- silicon ditelluride (SiTe2) [P21/c]: r2SCAN+SOC spin-orbit-induced spin splitting in the valence band 0.00 meV, valence-band spin-splitting constant 0.00 eV Å, spin-splitting energy ΔE (CB) 0.00 meV, SOC-induced spin-splitting parameter α (conduction band) 0.00 eV Å
- Fr2NaGaP2 [Ibam]: r2SCAN+SOC spin-orbit-induced spin splitting in the valence band 0.00 meV, valence-band spin-splitting constant 0.00 eV Å, spin-splitting energy ΔE (CB) 0.00 meV, SOC-induced spin-splitting parameter α (conduction band) 0.00 eV Å
- Cd(OH)F [P212121]: r2SCAN+SOC spin-orbit-induced spin splitting in the valence band 39 meV, valence-band spin-splitting constant 0.25 eV Å, spin-splitting energy ΔE (CB) 0.00 meV
- Cu2HfSeS2 [C2/m]: r2SCAN+SOC spin-orbit-induced spin splitting in the valence band 0.00 meV, valence-band spin-splitting constant 0.00 eV Å, spin-splitting energy ΔE (CB) 0.00 meV, SOC-induced spin-splitting parameter α (conduction band) 0.00 eV Å
- CsSbCl4F2 [P42/m]: r2SCAN+SOC spin-orbit-induced spin splitting in the valence band 0.00 meV, valence-band spin-splitting constant 0.00 eV Å, spin-splitting energy ΔE (CB) 0.00 meV, SOC-induced spin-splitting parameter α (conduction band) 0.00 eV Å
- C14H12N6O6Zn [P21/c]: r2SCAN+SOC spin-orbit-induced spin splitting in the valence band 0.00 meV, valence-band spin-splitting constant 0.00 eV Å, spin-splitting energy ΔE (CB) 0.00 meV, SOC-induced spin-splitting parameter α (conduction band) 0.00 eV Å
- Cs3Ag(PO4)2 [C2/m]: r2SCAN+SOC spin-orbit-induced spin splitting in the valence band 0.00 meV, valence-band spin-splitting constant 0.00 eV Å, spin-splitting energy ΔE (CB) 0.00 meV, SOC-induced spin-splitting parameter α (conduction band) 0.00 eV Å
- Rb2CaThS4 [P2/m]: r2SCAN+SOC spin-orbit-induced spin splitting in the valence band 0.00 meV, valence-band spin-splitting constant 0.00 eV Å, spin-splitting energy ΔE (CB) 0.00 meV, SOC-induced spin-splitting parameter α (conduction band) 0.00 eV Å
- Cs5ScO4 [Pmmn]: r2SCAN+SOC spin-orbit-induced spin splitting in the valence band 0.00 meV, valence-band spin-splitting constant 0.00 eV Å, spin-splitting energy ΔE (CB) 0.00 meV, SOC-induced spin-splitting parameter α (conduction band) 0.00 eV Å
- Na2TlIrF8 [Cmmm]: r2SCAN+SOC spin-orbit-induced spin splitting in the valence band 0.00 meV, valence-band spin-splitting constant 0.00 eV Å, spin-splitting energy ΔE (CB) 0.00 meV, SOC-induced spin-splitting parameter α (conduction band) 0.00 eV Å
- SrCa2Br6 [C2/m]: r2SCAN+SOC spin-orbit-induced spin splitting in the valence band 0.00 meV, valence-band spin-splitting constant 0.00 eV Å, spin-splitting energy ΔE (CB) 0.00 meV, SOC-induced spin-splitting parameter α (conduction band) 0.00 eV Å
- K2MgCl4 [I4/mmm]: r2SCAN+SOC spin-orbit-induced spin splitting in the valence band 0.00 meV, valence-band spin-splitting constant 0.00 eV Å, spin-splitting energy ΔE (CB) 0.00 meV, SOC-induced spin-splitting parameter α (conduction band) 0.00 eV Å
- K3La3HfS8 [R-3m]: r2SCAN+SOC spin-orbit-induced spin splitting in the valence band 0.00 meV, valence-band spin-splitting constant 0.00 eV Å, spin-splitting energy ΔE (CB) 0.00 meV, SOC-induced spin-splitting parameter α (conduction band) 0.00 eV Å
- KSn3Br7 [C2/m]: r2SCAN+SOC spin-orbit-induced spin splitting in the valence band 0.00 meV, valence-band spin-splitting constant 0.00 eV Å, spin-splitting energy ΔE (CB) 0.00 meV, SOC-induced spin-splitting parameter α (conduction band) 0.00 eV Å
- SrYAgSeS2 [Cmcm]: r2SCAN+SOC spin-orbit-induced spin splitting in the valence band 0.00 meV, valence-band spin-splitting constant 0.00 eV Å, spin-splitting energy ΔE (CB) 0.00 meV, SOC-induced spin-splitting parameter α (conduction band) 0.00 eV Å
- Li3NbO4 [P2/c]: r2SCAN+SOC spin-orbit-induced spin splitting in the valence band 0.00 meV, valence-band spin-splitting constant 0.00 eV Å, spin-splitting energy ΔE (CB) 0.00 meV, SOC-induced spin-splitting parameter α (conduction band) 0.00 eV Å